Computed values

C23H11F5Te2S2 (P-1) by HSE06+D3(BJ) → me* 3.00 m_0
C16H8F6O6S2 (P-1), under an applied pressure of 1 GPa by rVV10 (remark: doubtful) → me* 2.53 m_0
C6H10O6 (C2), at 6 GPa by HSE06+D3(BJ) (remark: doubtful) → me* 4.95 m_0
ScAl3N4 (R3m), -0.75% (11-20) biaxial strain by r²SCAN (remark: doubtful) → me* 1.22 m_0